Simulation summary

1. solid Cr(C8H11)2 (C8H11 has SMILES CC1(C)C=C[CH-]C=C1), crystal type: molecular, space group: P212121, formula units per primitive cell: 4: rev-vdW-DF2 mean r(Cr–C) 2.159 Å, closest intermolecular C···H contact 2.66 Å, closest approach of carbon atoms in different molecules 3.26 Å, closest approach of hydrogen atoms in different molecules 2.17 Å